Simulation summary

formula  space group  method  computed Eg (direct) [eV]
monoclinic Hg2Tl4SeTe  P2/m, #10  DFT (r2SCAN)  0.296